First-principles data

At the DFT-r2SCAN level, Zr2Co2Zn [P4/mbm] shows a density of 7.50 g/cm3, a decomposition energy (negative if stable) of 86 meV/atom, an E_coh per atom of 4.67 eV per atom and a DOS at E_F of 0.59 per eV per atom. At the r2SCAN+rVV10 level, ZnPo [F-43m] shows a G-modulus of 20 GPa and a Young modulus of 52 GPa.